Calculated properties

polar orthorhombic Hf0.5Zr0.5O2 (space group Pca2_1) with 6.25% of the cations replaced by Mg and 6.25% by W, stress-free, one quasi-random Hf14Zr14Mg2W2O64 cell, single domain, axis 1 the long one and 3 along the polarization as counted from fluorite; r2SCAN+rVV10 (remark: not checked against measurements); C11: 346 GPa; C22: 380 GPa; C33: 373 GPa; C23: 122 GPa; C13: 96 GPa; C12: 132 GPa
wurtzite AlN co-doped with Mg (8.33% of cation sites) and Ti (8.33% of cation sites), (0001) film at -2% biaxial strain, one quasi-random Al40Mg4Ti4N48 cell, lowest unconstrained path found for polarization reversal in 48 formula units; r2SCAN+rVV10; transition-state volume per cation: 21.20 Å3; lattice parameter ratio c/a of the transition-state structure: 1.669; calculated energy gap (at the transition state): 2.3 eV
HfSiO4 (I41/amd), Al on Si's site next to Al on Si's site, charge -1, spin 1/2, about Cs symmetry, nucleus: Hf with 8 O at 2.09 to 2.33 Å, 2.33 Å from the atom with the most spin; HSE06 hybrid DFT (remark: this charge is never the stable one; the isotropic part lacks core polarization); principal component of A(¹⁷⁷Hf) with the smallest absolute value: -9.90 MHz; ¹⁷⁷Hf principal hyperfine coupling constant (middle by magnitude): -10.2 MHz; largest-magnitude principal value of the ¹⁷⁷Hf hyperfine tensor: -11.6 MHz
bare Cu(111) slab, O atom (in C3NiO3; bonded to C; one of 3 alike) of the adsorbed product of the step Ni(CO)4 → Ni(CO)3* + CO*, coverage 1.14 per nm²; RPBE ΔSCF on r2SCAN+rVV10 geometries (remark: not checked against measurements; the product may have lower forms); BE(O 1s) + Φ(adsorbate-free surface) − BE(O 1s, O bonded to C in Ni(CO)4 gas): -3.08 eV
gallium nitride (GaN), fluorine interstitial defect next to a gallium monovacancy, net spin 2 μB at charge 0 and 1 μB at charge -1; r2SCAN meta-GGA (remark: the same atoms are lower as another defect; the spin is unsure; such barriers missed their lab check, and real ones can be far lower); Marcus barrier for electron capture in charge state 0: 0.52 eV; Marcus hole-capture barrier, q = -1: 0.39 eV
monoclinic Ga2O3, native gallium interstitial next to a magnesium-for-gallium substitution, charge +1, spin 1/2, on the Ga site with 6 O at a mean 2.00 Å, about C1 symmetry, nucleus: O with 4 Ga at 1.90 to 2.11 Å, 1.91 Å from the atom with the most spin; DD-PBE0 on HSE06 geometries (remark: this charge is never the stable one); Fermi contact hyperfine coupling a_iso of ¹⁷O: -78.4 MHz; A_dip(¹⁷O) (A∥ = A_iso + 2A_dip): -9.86 MHz; CQ(¹⁷O): 1.86 MHz; atomic spin population (Voronoi partitioning): 0.066 electrons
reaction Ti(N(CH3)2)2Cl2* → Ti(CH3NCH2)(N(CH3)2)Cl2* + H* on Al-terminated γ-TiAl(110) precovered with 17.5 Al per nm², 1.37 nm² cell; harmonic transition-state theory on RPBE//rev-vdW-DF2 (remark: the barrier may be too high, as the path starts above the reactants' lowest state; the barrier may be too low, as DFT didn't follow the whole path; may be too fast, as any rise to the separated fragments isn't counted); log10 of the reactive sticking coefficient at 300 °C: -19.2
bare (111) facet of bixbyite-structured Y2O3, reaction Y* + Hdmae(g) → Y(dmae)* + H* (on O) (dmae = 2-dimethylaminoethoxide) at a top Y atom (originally bonded to 5 O), 1.94 nm² cell; rev-vdW-DF2//r2SCAN+rVV10 (remark: not checked against measurements; a state may be metastable); ΔE of ligand uptake: -2.74 eV
bare In0.5Ga0.5As (110) substrate, intact adsorbed CO, coverage 0.69 per nm²; r2SCAN on r2SCAN+rVV10 geometries (remark: the alloy is an ordered stand-in); ΔE_vac (adsorbate-covered minus adsorbate-free surface): -0.13 eV
single Cu adatom on Al(111) with Co in a quarter of its top layer; transition-state theory on RPBE with PBEsol's prefactor (remark: not checked against measurements; the adatom is partly embedded, or the surface buckles under it; the clean slab's structure differs between functionals; the added element's arrangement is assumed; the prefactor is assumed, and may be tenfold off); atomic exchange rate per path, adatom with surface atom, at 25 °C: 3.8e-11 s⁻¹; atomic exchange rate per path, adatom with surface atom, at 100 °C: 1.6e-06 s⁻¹; atomic exchange rate per path, adatom with surface atom, at 250 °C: 0.30 s⁻¹; atomic exchange rate per path, adatom with surface atom, at 400 °C: 250 s⁻¹
NH3* dissociation to NH2* + H* on CO/Rh(111) with 9.9 CO species/nm², 1.01 nm² cell; harmonic transition-state theory on rev-vdW-DF2 (remark: this method missed its lab check on clean surfaces' barriers); log10 of the forward rate coefficient in s⁻¹ at 200 °C: -5.0; log10 of the forward rate coefficient in s⁻¹ at 300 °C: -1.8; log10 of the forward rate coefficient in s⁻¹ at 400 °C: 0.5; log10 kb (s⁻¹ per site, unit coverages) at 300 °C: 6.8; log10 of the reactive sticking coefficient at 300 °C, neglecting site blocking by the layer: -5.8
Ge(100)-(2×1), with one F on each dimer atom, etch step (*Ge)2GeF2 + H2O(g) → (*Ge)GeF2(OH) + *GeH (H2O breaking the Ge-Ge back bond; once the site has reacted with 1 F2), 1.28 nm² cell; r2SCAN+rVV10; zero-point energy correction to the barrier relative to the adsorbed reactant: -0.15 eV; ZPE correction to the transition-state energy relative to the separated reactants: -0.06 eV; ΔZPE for reactant adsorption: 0.09 eV; ZPE(product) − ZPE(separated reactants): 0.01 eV
reduced-density amorphous InGaZnO4 (ρ = 5.53 g cm⁻³), Zn atom (bonded to 4 O; 2.33 Å from the defect) at interstitial H (charge +1; as a hydroxyl; nearest metals Ga at 2.3 Å, Zn at 2.3 Å, Zn at 2.7 Å, Ga at 2.8 Å and In at 3.0 Å); LAK on r2SCAN geometries (remark: such values missed their lab check; a learned potential made the glass); C_Q(⁶⁷Zn): 16.4 MHz
outward diffusion of S at the Si-terminated hexagonal MoSi2(10-11) surface, 1.4 S atoms/nm², from its most stable site up to 2.15 Å deep to that on the surface; BEEF-vdW on rescaled rev-vdW-DF2 geometries (remark: not checked against measurements; a host atom moved far off its site; metastable, as a structure with a displaced host atom lies over 1 eV lower; a lower minimum on the inner side makes the barrier from there higher; the saddle leads to a state with a displaced host atom); overall energy barrier without zero-point correction: 0.05 eV
cleavage of the Sc–O bond by aqueous HF2⁻ in the ScF2(H2O)-OSc(OH)2(H2O) cluster model of Sc2O3, 3 further explicit waters, etchant at 1 mol/L, a path on which the metal first binds the new group; ωB97M-V/SMD//B3LYP-D4 (remark: this method missed its lab check; includes the metal's uptake of water; the metal may hold too few waters; forms with a further bridge, which can be much lower, were left out); Gibbs energy ΔG at 25 °C of the third intermediate referenced to the separated reactants (uncleaved bond, new ligand other than water at the metal centre): -121.2 kJ/mol; TS4 Gibbs energy ΔG referenced to the separate reactants at 25 °C (Sc–O bond rupture): -109.8 kJ/mol; relative Gibbs energy of the post-reaction complex (25 °C, separated reactants as zero): -137.8 kJ/mol
the reactant complex of the gas-phase protolysis BCl3 + CH3C(O)OH → BCl2OC(CH3)(O) + HCl, singlet; ωB97X-D3(BJ); entropy difference ΔS vs. free reactants (298 K, 1 bar): -166.9 J/(mol K); Hirshfeld fragment charge (first reactant): -0.35 e
vapor-phase conversion of PtCl2(CO)2 to Pt(CH3C(O)O)Cl(CO)2 by protonolysis with CH3C(O)OH (byproduct HCl); ωB97X-D3(BJ); TS entropy at 298 K and 1 bar relative to separated reactants (singlet pathway, step 2 of 2): -173.0 J/(mol K); ZPE(TS) − ΣZPE(separated reactants) for step 2 of 2 on the singlet path: -11.9 kJ/mol
uncoated RuAl(110) substrate, ordered monolayer of the amine C4H11N (R-NH2 → RNH2*, R = butyl), 5.32 molecules per nm², 2 per cell; rev-vdW-DF2 (remark: r2SCAN+rVV10's magnetism here may be an artefact); number of gauche defects in the chains: 0 per cell; average number of bonds anchoring the adsorbate to the surface: 1 per molecule; average N–Ru bond length (molecule–surface): 2.27 Å
monoclinic ZrO2, nitrogen-for-oxygen substitution next to a chlorine-for-oxygen substitution, charge +1, spin 1/2, on the O site with 3 Zr at a mean 2.09 Å and the O site with 3 Zr at a mean 2.09 Å, about C1 symmetry, nucleus: Zr with 5 O at 2.04 to 2.24 Å, 1 N at 2.16 Å and 1 Cl at 2.63 Å, 2.16 Å from the atom with the most spin; DD-PBE0 on HSE06 geometries (remark: this charge is never the stable one; the sign means little, as η is near 1); quadrupolar coupling constant of ⁹¹Zr: -37.2 MHz
non-crystalline In-Zn oxide of metal composition In:Zn = 2:1, H atom (of a hydroxyl; nearest O at 0.986 and 1.79 Å; its O has In at 2.17 Å (which has 6 O), In at 2.23 Å (6 O)) at interstitial H (charge -1; as a hydroxyl; nearest metals Zn at 2.5 Å, In at 2.6 Å, In at 2.6 Å, Zn at 2.7 Å and In at 2.9 Å); HSE06 on r2SCAN geometries (remark: such values missed their lab check, which had only other elements; a learned potential made the glass; it may ionize in a larger cell; metals trap two of the electrons, and in HSE06 such forms are almost never as stable as charge +1; includes a lasting rearrangement of the glass); ²H C_Q: 0.230 MHz; asymmetry ηQ of the quadrupole coupling tensor: 0.04
gas-phase ligand exchange Al(CH3)2Cl + Si(CH3)3(N(CH3)2) → Al(N(CH3)2)(CH3)2 + SiCl(CH3)3; PBE0-D3(BJ)//ωB97X-D3(BJ) (remark: not checked against measurements); ΔrH(298 K): 17.1 kJ/mol
amorphous In-Ga-Zn oxide (In:Ga:Zn = 5:1:6), O atom (bonded to 1 In and 3 Zn; 2.73 Å from the defect) at two interstitial H from a split H2 (charge 0; as one H on metal and a hydroxyl; the metals nearest to either H are Zn at 1.7 Å, Zn at 1.8 Å, In at 2.7 Å, Zn at 2.7 Å and Zn at 2.7 Å); r2SCAN meta-GGA (remark: not checked against measurements; a learned potential made the glass; with the core hole its sign may differ); initial-state chemical shift of the O 1s binding energy from its mean in the defect-free film: 0.55 eV; initial-state chemical shift of the O 1s XPS binding energy from the same atom's defect-free value: -0.16 eV
aluminum nitride (AlN), hafnium-for-aluminum substitution next to a carbon-for-nitrogen substitution, charge +1, spin 1/2, about C3v symmetry, nucleus: Hf with 3 N at 2.02 to 2.03 Å and 1 C at 2.09 Å, part of the defect, 2.09 Å from the atom with the most spin; HSE06 hybrid DFT (remark: the isotropic part lacks core polarization); ¹⁷⁷Hf Fermi contact hyperfine interaction: 367 MHz; ¹⁷⁷Hf dipolar HFC A_dip (A∥ = A_iso + 2A_dip): 22.9 MHz
non-crystalline In-Zn oxide of metal composition In:Zn = 1:3, O atom (bonded to 1 In and 3 Zn; 2.41 Å from the defect) at an O vacancy holding one H (charge -1; as H on metal; the missing O was bonded to 3 In and 1 Zn; nearest metals In at 1.6 Å, In at 2.0 Å, Zn at 2.3 Å, In at 2.7 Å and In at 3.6 Å); HSE06 on r2SCAN geometries (remark: such values missed their lab check; a learned potential made the glass; it may ionize in a larger cell; metals trap two of the electrons, and in HSE06 such forms are almost never as stable as charge +1); ¹⁷O NMR quadrupolar coupling parameter C_Q: 3.44 MHz